DFT results

When a Ga atom (neighbours O at 1.85, 1.88, 1.95, 1.98 and 2.15 Å; nearest metal Zn at 3.03 Å) in InGaZnO4 (amorphous, low density, 5.24 g/cm³) (defect-free quenched configuration #2) is calculated with DFT (r2SCAN) (remark: not checked against measurements; a learned potential made the glass), the Ga 1s binding energy shift in the initial-state approximation, relative to the Ga mean in the pristine film is -0.12 eV. We ran binary-encounter-Bethe (BEB) theory on Hartree-Fock orbitals with an ωB97M-V threshold on gaseous GeH2(NH2)2 (name: diaminogermane) (remark: not checked against measurements) and found that its total electron ionization cross section at 70 eV is 9.40 Å², its total electron ionization cross section at 100 eV is 9.07 Å², its total electron ionization cross section at 200 eV is 7.11 Å², its total electron ionization cross section at 500 eV is 4.12 Å² and its total electron ionization cross section at 1000 eV is 2.48 Å².